DFT results

When the substitutional Al-S pair (both on Ru sites) in hexagonal ruthenium (Ru) (space group P6_3/mmc, no. 194) (96-site supercell, 3.73 Å apart, on lattice sites 4.27 Å apart, sharing 3 host neighbours) is calculated with RPBE on rescaled r2SCAN geometries (remark: the same calculation in r2SCAN missed its lab check on indium's pairs in Cu and Ag; the interaction reaches far, so further shells and periodic images may matter), the binding energy (positive for attraction) is -0.067 eV.
When a surface F atom (bonded to Al of the adsorbate; accepting an H bond from N; 1.5 Å above the adsorbate-free surface's top heavy atom) beside reacted AlEt3 (split into C4H10AlF (with F from the slab, on F) and C2H5 (on Si)) on β-Si3N4(0001) with 6.0 F and 6.0 NH per nm² (coverage 0.67 per nm²) is calculated with HSE06 ΔSCF on r2SCAN+rVV10 geometries (remark: its lab check passed, but had no case like this; other products may be lower), the E_B(F 1s) (adsorbate-free surface E_vac = 0, calibrated to one experimental line) is 689.99 eV.
We ran HSE06-D3(BJ) on the band of the torsion of OH bonded to Si (one mode per cell) at the reacting site before the step O-HfCl3* + H2Se → O-HfCl2(SeH)* + HCl (earlier: HfCl4 binds at O-H and loses Cl as HCl) on α-cristobalite SiO2(101) with 4.9 single silanols per nm² (1.6 nm² cell) (remark: not checked against measurements) and found that its I_IR per cell (E ⊥ surface) is 3.3 km/mol.
When an In atom (neighbours O at 2.08, 2.09, 2.12 and 2.35 Å; H at 1.91 Å; nearest metal Zn at 3.03 Å; 1.91 Å from the defect) at an O vacancy holding one H (charge 0; as H on metal; the missing O was bonded to 1 In and 2 Zn; nearest metals Zn at 1.6 Å, In at 2.1 Å, Zn at 2.3 Å, In at 2.9 Å and Zn at 3.4 Å) in amorphous In-Zn mixed oxide with a molar In-to-Zn ratio of 1:1 is calculated with HSE06 on r2SCAN geometries (remark: a learned potential made the glass; this form is never the stable one in HSE06), the s-channel spin population in the atom's projector augmented-wave sphere is 0.007 electrons, the p-projected spin density integrated over the atomic PAW sphere is 0.009 electrons and the d-projected spin population within the atomic PAW sphere is 0.002 electrons.
When an In atom (neighbours O at 2.11, 2.20, 2.20, 2.26, 2.31 and 2.34 Å; nearest metal Zn at 3.20 Å; 4.17 Å from the defect) at an O vacancy with one H 2.9 Å away (charge 0; as H on metal; the missing O was bonded to 3 In; the metals nearest to the vacant site are In at 2.1 Å, In at 2.5 Å, In at 2.6 Å, Ga at 2.7 Å and Ga at 3.1 Å) in amorphous phase of In-Ga-Zn-O with 2:1:3 cation stoichiometry is calculated with r2SCAN (remark: a learned potential made the glass; the structure isn't a minimum in HSE06; it may ionize in a larger cell; this form is never the stable one in HSE06), the s-channel spin population in the atom's projector augmented-wave sphere is 0.005 electrons, the p-projected spin density integrated over the atomic PAW sphere is 0.002 electrons and the d-projected spin population within the atomic PAW sphere is 0.000 electrons.
When a Ga atom (with a share of the trapped electrons; neighbours O at 1.89, 1.98 and 2.02 Å; nearest metal Ga at 2.52 Å; 1.69 Å from the defect) at an O vacancy (charge 0; the missing O was bonded to 3 Ga; nearest metals Ga at 1.4 Å, Ga at 1.7 Å, Ga at 2.3 Å, Ga at 3.3 Å and Ga at 3.4 Å) in amorphous form of Ga2O3 is calculated with r2SCAN (remark: not checked against measurements; a learned potential made the glass; includes a lasting rearrangement of the glass; with the core hole its sign may differ), the initial-state Ga 1s binding energy relative to the average for gallium in the defect-free film is -0.20 eV and the Ga 1s binding energy shift in the initial-state approximation, relative to the same atom without the defect is -0.46 eV.
We ran PBEsol on HSE06 geometries on Al substituting for Y next to Ge substituting for Y in cubic yttrium oxide (space group Ia-3, no. 206) (charge 0, spin 1/2, on the Y site with 6 O at a mean 2.28 Å and the Y site with 6 O at a mean 2.28 Å, about C1 symmetry, nucleus: O with 3 Y at 2.16 to 2.23 Å, 2.63 Å from the atom with the most spin) (remark: this charge is never the stable one) and found that its isotropic hyperfine interaction with the oxygen-17 nucleus is -34.8 MHz, its ¹⁷O anisotropic hfi parameter (A∥ − a)/2 is -9.45 MHz, its C_Q(¹⁷O) is -2.04 MHz and its spin density integrated over the atom's Voronoi cell is 0.078 electrons.
When a Cl atom (bonded to Hf; one of 2 alike) of intact adsorbed HfCl4 on bare zinc-blende ZnS(110) (coverage 0.82 per nm²) is calculated with r2SCAN+rVV10, the Cl–Hf bond length is 2.31 angstrom and the height along the surface normal, measured from the adsorbate-free slab's topmost heavy atom is 3.5 angstrom.